A Ga atom (neighbours O at 1.88, 1.92, 1.98, 2.03 and 2.04 Å; nearest metal Zn at 3.06 Å; 5.62 Å from the defect) at an O vacancy with one H 2.5 Å away (charge 0; as H on metal; the missing O was bonded to 2 In and 2 Zn; the metals nearest to the vacant site are In at 2.3 Å, Zn at 2.4 Å, Zn at 2.4 Å, In at 2.8 Å and Zn at 2.9 Å) in amorphous InGaZnO4 was studied in LAK on r2SCAN geometries (remark: a learned potential made the glass; it may ionize in a larger cell; this form is never the stable one in HSE06), where its integrated s spin density within the atom's PAW sphere equals 0.008 electrons, its α minus β p-electron population in the atom's PAW sphere equals 0.004 electrons and its d spin density integrated over the atom's PAW sphere equals 0.001 electrons.